First-principles data

Be₆As₃P (P4₂/nmc)
functional: r2SCAN
atomic volume: 14 Å^3/atom

Cs₂LiRuO₄ (Cmc2₁)
functional: r2SCAN
atomic volume: 19 Å^3/atom

PtSbTe (P2₁3)
functional: r2SCAN+rVV10
atomic volume: 24 Å^3/atom

KMg₄BiSb₂ (R-3m)
functional: r2SCAN+rVV10
atomic volume: 31 Å^3/atom

PdSi2S5 (Amm2)
functional: optB86b-vdW
atomic volume: 24 Å^3/atom

BeAlB₂ (R3m)
functional: r2SCAN
atomic volume: 10 Å^3/atom

PdBrCl (I-4)
functional: r2SCAN+rVV10
atomic volume: 24 Å^3/atom

AgV2O5 (C2/m)
functional: r2SCAN
atomic volume: 12 Å^3/atom

α-GaGeTe
functional: r2SCAN+rVV10
atomic volume: 28 Å^3/atom

MoB3P5 (P3m1), no spin
functional: r2SCAN
atomic volume: 13 Å^3/atom

Na4Rh9Tl2Pb5 (P6/mmm), no spin
functional: r2SCAN
atomic volume: 19 Å^3/atom

MnCo₄P (R3m)
functional: r2SCAN
atomic volume: 11 Å^3/atom